First-principles data

Compound; Space group; Method; Result
monoclinic MgNb2Co3Bi3; Cc; DFT (r2SCAN); volume 19 A^3/atom
V4FeIr5; P4/mmm; DFT (r2SCAN); volume 14 A^3/atom
Gd3Sc5O12; Ia-3d; DFT (r2SCAN); "O 2p orbital occupancy per atom 4.9; occupied O 2p band center relative to the valence band maximum -1.49 eV"
tetragonal Y2Pt9Sb; P4/mmm; DFT (r2SCAN); "V_zz(Y) 0.64 ×10²¹ V/m²; quadrupole asymmetry parameter for yttrium 0.00; V_zz(Sb) 0.47 ×10²¹ V/m²; quadrupole asymmetry parameter for antimony 0.00; magnitude of C_Q(Sb) 6.19 MHz; highest zero-field quadrupole resonance frequency of the Sb nuclei 1.86 MHz"
triclinic C20H32Cl2MnN4O12; P-1; r2SCAN+rVV10; "C 2p orbital occupancy per atom 2.6; occupied C 2p band center relative to the valence band maximum -6.37 eV; O 2p orbital occupancy per atom 4.9; occupied O 2p band center relative to the valence band maximum -5.31 eV; Cl 3p orbital occupancy per atom 5.7; occupied Cl 3p band center relative to the valence band maximum -2.71 eV"
orthorhombic Zr2Ni5Rh; Pbam; DFT (r2SCAN); "closest Ni–Ni contact distance 2.61 Å; distance between the nearest zirconium and nickel atoms 2.62 Å; distance between the nearest zirconium and rhodium atoms 2.66 Å"
Y6CO2N2; C2/m; DFT (r2SCAN); "interband part of Im ε(ω) at a photon energy of 3 eV 4.1; interband part of Im ε(ω) at a photon energy of 5 eV 4.3"
orthorhombic Ru5Zn2B4; Pbam; DFT (r2SCAN); "interband part of Im ε(ω) at a photon energy of 3 eV 17; interband part of Im ε(ω) at a photon energy of 5 eV 9.5"
tetragonal Zr2GeAs3; P-4m2; DFT (r2SCAN); "plasma frequency 3.86 eV; root mean square (RMS) electron velocity on the Fermi surface 6.03 ×10⁵ m/s; ρ_0λ product 22.2 ×10⁻¹⁶ Ω m²; ħω_p,min 1.76 eV; ω_p,max 4.57 eV; ρ × λ (best axis) 16.2 ×10⁻¹⁶ Ω m²"
tetragonal Y2Ni3CuAl4; P-4m2; DFT (r2SCAN); "average Y Bader charge 1.72 e; average Ni Bader charge -2.36 e; average Cu Bader charge -1.49 e; average Al Bader charge 1.28 e"
Sr2CrF6; P42/mnm; r2SCAN+U shifted to the HSE06 gap; "static refractive index n(0) 1.44; high-frequency relative permittivity 2.08; refractive index at a wavelength of 589 nm 1.45; double refraction at long wavelengths 0.012; Δn at 589 nm 0.013; V_d 74"
tetragonal LiCuI2; I-42d; r2SCAN+rVV10; "basal-plane hole effective mass 1.7 m_e; c-axis hole effective mass 1.4 m_e"